DFT results

Formula; System; Method; Remark; E_form from bulk monoclinic P21/c and free molecular H₂O at 0 K [meV per cation]
a free-standing (001) film of 4 cation layers cut from tetragonal (P42/nmc) ZrO2; indexed on a 3.6 × 3.6 × 5.2 Å cell, with 2 H2O taken up on each face per 26 Å² cell; LDA on r2SCAN+rVV10 geometries; "not checked against measurements; it may have no barrier to the lower form; only metastable"; -98.1